First-principles data

Compound & Space group & System & Theory & Result \\
\hline
monoclinic PbSi$_{23}$Se$_{48}$ & C2, No. 5 & - & rev-vdW-DF2 & total magnetic moment per atom 0.00 μB per atom \\
Fe5Si3 & P63/mcm & (10-11) surface & r²SCAN & surface energy γ 1.98 J m-2 \\
hexagonal intermetallic Ti$_{3}$Pb(30$\bar{3}$1) surface & P6$_{3}$/mmc, No. 194 & - & r²SCAN & surface energy γ 1.43 J m-2 \\
Ba4PdTaO8 & Cmmm & - & r²SCAN & total magnetic moment per atom 0.00 μB per atom \\